We ran r2SCAN shifted to the HSE06 gap on AgScSe2 (P212121) and found that its calculated excess of the optical onset over the energy gap is 0.50 eV, its E_onset (direct absorption, α = 10/μm) is 2.51 eV, its absorption coefficient at 589 nm from direct transitions is 0.73 per μm and its ideal PCE at 0.5 μm absorber thickness (direct transitions only) is 16.5 %.
We ran hybrid DFT (HSE06) on ScOF (scandium oxide fluoride) (Fddd) and found that its calculated energy band gap is 6.66 eV.
When V4W (R-3m) is calculated with DFT (r2SCAN), the N(E_F) with SOC is 1.27 per eV per atom and the spin-orbit-corrected cohesive energy E_coh is 5.26 eV per atom.
When C28H20N2 (P-1) is calculated with r2SCAN+rVV10, the principal EFG component V_zz at the N site is -9.69 ×10²¹ V/m², the η of the EFG at N is 0.32, the absolute value of the nuclear quadrupole coupling constant of nitrogen is 4.79 MHz and the highest pure quadrupole resonance frequency of nitrogen is 3.97 MHz.
We ran r2SCAN+rVV10 on CsInNbCl6 (C2/c) and found that its Cs 5p PDOS per atom integrated over occupied states is 6.0, its cesium 5p band centre (filled states only, valence band top at zero) is -8.51 eV, its In 5s PDOS per atom integrated over occupied states is 1.9, its indium 5s band centre (filled states only, valence band top at zero) is -3.10 eV, its In 5p PDOS per atom integrated over occupied states is 0.9 and its Nb 4d PDOS per atom integrated over occupied states is 3.5.
We ran r2SCAN+rVV10 on Sn3AsTeS (P21/m) and found that its sulfur 3p density of states at the Fermi energy per eV per sulfur atom is 0.071.
When Ti2WSi6 (C222) is calculated with DFT (r2SCAN), the heat of formation is -0.47 eV per atom.
We ran DFT (r2SCAN) on Ta2Ru3Ge (P4/mmm) and found that its calculated energy band gap is 0.00 eV.